Computed values

1. full-Heusler Ru$_{2}$TaAl: r2SCAN, with independent particles film's extinction coefficient k at 193 nm 2.77, film's refractive index n at 193 nm 1.53, thickness for an optical density of 3 at 193 nm 39 nm